SnSi7Ge8 (Pm) / GGA-PBE (remark: doubtful) / electron effective mass m* 0.25 m₀
LaBiAl2O6 (R32), +1.5% biaxial strain in the (0001) plane, other dimensions held / GGA-PBE / electron effective mass m* 0.34 m₀